Computed values

1. ZrSi2-type HfSi2: r2SCAN+rVV10, for the best-conducting or the mean polarisation (remark: above a zero of ε1 at 0.91 eV that is too damped to count) energy of the lowest plasmon for the best-conducting or the mean polarisation 19.09 eV